DFT results

r2SCAN meta-GGA gives Nb₃Mo₃C₄ [P4mm] (at a pressure of 5 GPa) a calculated band gap of 0.00 eV. PBE+D2 predicts that ZrS₂ [Fm-3m] (remark: doubtful) has a D(E) averaged from about 0.2 eV below to about 0.2 eV above E_F of 0.146 states/eV per atom. MACE-MPA-0 (machine-learned potential) gives Th₂N₂BrCl [P2₁/m] an atomic volume of 20.7 Å³ per atom. GGA-PBE gives ScPb2TaO6 [Amm2] an atomic volume of 14.2 Å³ per atom. r2SCAN+rVV10 gives Nb₂RuCu [P4/mmm] a calculated band gap of 0.00 eV. GGA-PBEsol predicts that InC [P63/mmc] has a formation energy per atom of 1.40 eV atom⁻¹. GGA-PBE gives V₆AuSi [Pm-3] a formation energy per atom of -0.25 eV atom⁻¹. GGA-PBEsol predicts that AlScTa₂O₈ [P2] (+1% strain applied along the [001] axis) has a largest Sc–ligand distance in the first coordination shell of 2.133 Å and an average transverse strain of -0.290 %.